DFT results

1. Ba₁₀Bi₄O₃ (space group I4/mmm), (101) surface plane, terminated by half a plane of BaO, with Ba, BaO and Ba beneath: r²SCAN+rVV10 tensile surface stress averaged over directions 0.8 N/m
2. rutile VO₂ (space group P4₂/mnm), (101) surface plane, O-terminated, with V beneath: DFT (r2SCAN) tensile surface stress averaged over directions -0.4 N/m
3. LaRh₂Sn₄ (space group Pnma), (001) surface plane, Sn-terminated, with Rh (out of RhSn), half a plane of La, Sn (out of RhSn), Sn, Sn and 2 Rh beneath: DFT (r2SCAN) tensile surface stress averaged over directions 1.3 N/m
4. C15 HfCo2 (space group Fd-3m), (110) surface, ending in half a plane of Co over HfCo: DFT (r2SCAN) tensile surface stress averaged over directions 1.6 N/m